Calculations on Ba3InBi (C2/m) with r²SCAN+rVV10 yield an electric field gradient Vzz at In of 7.97 ×10²¹ V/m², a ηQ(In) of 0.25, an In quadrupolar coupling magnitude of 149 MHz, a highest ν_NQR(In) of 24.7 MHz, an electric field gradient Vzz at Bi of 12.9 ×10²¹ V/m² and a ηQ(Bi) of 0.06.

Calculations on Fe2O2(TeO3) (P21/c) with r²SCAN+U yield an electric field gradient Vzz at Te of -45.5 ×10²¹ V/m² and a ηQ(Te) of 0.26.

Calculations on La2AuC2 (C2/c) with r2SCAN yield an electric field gradient Vzz at La of 6.81 ×10²¹ V/m², a ηQ(La) of 0.88, a La quadrupolar coupling magnitude of 33.9 MHz, a highest ν_NQR(La) of 6.66 MHz, an electric field gradient Vzz at C of -5.21 ×10²¹ V/m² and a ηQ(C) of 0.03.

With r²SCAN+rVV10, we obtain for C15H10F5NO (Cc) an electric field gradient Vzz at O of -14.9 ×10²¹ V/m², a ηQ(O) of 0.30, an O quadrupolar coupling magnitude of 9.23 MHz, a highest ν_NQR(O) of 2.72 MHz, an electric field gradient Vzz at N of -7.08 ×10²¹ V/m² and a ηQ(N) of 0.30.

With r2SCAN, we obtain for Hf4In2BN (P-3m1) an electric field gradient Vzz at In of -25.0 ×10²¹ V/m², a ηQ(In) of 0.00, an In quadrupolar coupling magnitude of 467 MHz, a highest ν_NQR(In) of 77.8 MHz, an electric field gradient Vzz at B of 0.29 ×10²¹ V/m² and a ηQ(B) of 0.00.

With r2SCAN, we obtain for Nb5Ge3B (P63/mcm) an electric field gradient Vzz at Ge of 9.10 ×10²¹ V/m², a ηQ(Ge) of 0.88, a Ge quadrupolar coupling magnitude of 43.1 MHz, a highest ν_NQR(Ge) of 6.71 MHz, an electric field gradient Vzz at B of 0.62 ×10²¹ V/m² and a ηQ(B) of 0.00.

Calculations on ZnTiO3 (Cmc21) with r2SCAN yield an electric field gradient Vzz at Zn of 5.73 ×10²¹ V/m², a ηQ(Zn) of 0.93, a Zn quadrupolar coupling magnitude of 16.9 MHz, a highest ν_NQR(Zn) of 4.52 MHz, an electric field gradient Vzz at Ti of 2.03 ×10²¹ V/m² and a ηQ(Ti) of 0.61.

Calculations on La2Ir2Ge2C (C2/m) with r2SCAN yield an electric field gradient Vzz at La of 6.88 ×10²¹ V/m², a ηQ(La) of 0.34, a La quadrupolar coupling magnitude of 34.3 MHz, a highest ν_NQR(La) of 7.25 MHz, an electric field gradient Vzz at Ge of 9.93 ×10²¹ V/m² and a ηQ(Ge) of 0.58.

Calculations on Mg2Co3CrS8 (R-3m) with r2SCAN yield an electric field gradient Vzz at Mg of -0.087 ×10²¹ V/m², a ηQ(Mg) of 0.00, a Mg quadrupolar coupling magnitude of 0.420 MHz, a highest ν_NQR(Mg) of 0.126 MHz, an electric field gradient Vzz at Co of 1.43 ×10²¹ V/m² and a ηQ(Co) of 0.86.

With r2SCAN, we obtain for KAlW2O8 (P-3m1) an electric field gradient Vzz at K of -2.61 ×10²¹ V/m², a ηQ(K) of 0.00, a K quadrupolar coupling magnitude of 3.80 MHz, a highest ν_NQR(K) of 1.90 MHz, an electric field gradient Vzz at Al of -0.094 ×10²¹ V/m² and a ηQ(Al) of 0.00.

With r2SCAN, we obtain for Sc2Pt4AlGe (Amm2) an electric field gradient Vzz at Al of -1.37 ×10²¹ V/m², a ηQ(Al) of 0.39, an Al quadrupolar coupling magnitude of 4.85 MHz, a highest ν_NQR(Al) of 1.42 MHz, an electric field gradient Vzz at Ge of 6.63 ×10²¹ V/m² and a ηQ(Ge) of 0.36.

With r²SCAN+rVV10, we obtain for Rb2AuI (R-3m) an electric field gradient Vzz at Rb of 0.00 ×10²¹ V/m², an electric field gradient Vzz at I of 2.74 ×10²¹ V/m², a ηQ(I) of 0.00, an I quadrupolar coupling magnitude of 45.6 MHz and a highest ν_NQR(I) of 13.7 MHz.

With r2SCAN, we obtain for Cs(H3PO4)(H2PO4) (P21/c) an electric field gradient Vzz at Cs of 3.02 ×10²¹ V/m², a ηQ(Cs) of 0.17, a Cs quadrupolar coupling magnitude of 0.250 MHz and a highest ν_NQR(Cs) of 0.054 MHz.

With r2SCAN, we obtain for Ba5PdAu2O (Cmc21) an electric field gradient Vzz at O of -0.84 ×10²¹ V/m², a ηQ(O) of 0.34, an O quadrupolar coupling magnitude of 0.519 MHz and a highest ν_NQR(O) of 0.152 MHz.

Calculations on TaTe2 (C2/m) with r²SCAN+rVV10 yield an electric field gradient Vzz at Ta of -29.7 ×10²¹ V/m², a ηQ(Ta) of 0.45, a Ta quadrupolar coupling magnitude of 2275 MHz and a highest ν_NQR(Ta) of 478 MHz.

Calculations on ScFeCo2C (P4/mmm) with r2SCAN yield an electric field gradient Vzz at Sc of 0.81 ×10²¹ V/m², a ηQ(Sc) of 0.00, a Sc quadrupolar coupling magnitude of 4.33 MHz, a highest ν_NQR(Sc) of 0.928 MHz, an electric field gradient Vzz at Fe of -3.99 ×10²¹ V/m² and a ηQ(Fe) of 0.00.